First-principles data

We ran r2SCAN+rVV10 on an orthorhombic perovskite strontium metaplumbate(0 0 1) slab and found that its specific surface energy is 1.2 J m⁻². When Sc<sub>32</sub>CSe<sub>8</sub>S<sub>24</sub> (space group Fmm2) (no spin) is calculated with r2SCAN, the heat of formation is -2.0 eV/atom. We ran r2SCAN on the (10-10) surface plane of titanium monoarsenide (TiAs) (space group P6<sub>3</sub>/mmc) and found that its work function is 4.4 eV. When an Al<sub>3</sub>Th<sub>2</sub>Si<sub>4</sub>(0 4 1) slab (space group Cmce) is calculated with r2SCAN, the specific surface energy is 1.0 J m⁻².